AgAuCuVTe4 (P222) | HISS (remark: doubtful: the k-points may have missed a band edge, or a crossing of bands) | electron effective mass 1.20 electron masses
trigonal Sr2TeI2 (P-3m1) | vdW-DF-cx | electron effective mass 0.43 electron masses
rhombohedral CdAl4P4Se (R3m) | DFT-r2SCAN | electron effective mass 0.35 electron masses
rhombohedral HgMg3S3Se (R3m) | PBEsol+D3(BJ) | electron effective mass 0.17 electron masses
tetragonal CsN3 (P4/mmm) | DFT-PBEsol | electron effective mass 0.55 electron masses
triclinic RbVOBrCl3 (P1) | DFT-HSE06 (remark: doubtful) | electron effective mass 3.90 electron masses
tetragonal SrMgO2 (P4/nmm) | vdW-DF3-opt2 | electron effective mass 0.56 electron masses
monoclinic MgThI2Br4 (C2/m) | rVV10 (remark: doubtful) | electron effective mass 3.16 electron masses
RhPTe (P213) | DFT-r2SCAN | electron effective mass 1.76 electron masses
trigonal KLiPdCl6 (P312) | DFT-PBEsol (remark: doubtful) | electron effective mass 5.97 electron masses
cubic LiAg3ZrSe4 (P-43m) | DFT-r2SCAN | electron effective mass 0.30 electron masses
monoclinic Y3AgO6 (P2/m) | DFT-r2SCAN | electron effective mass 1.12 electron masses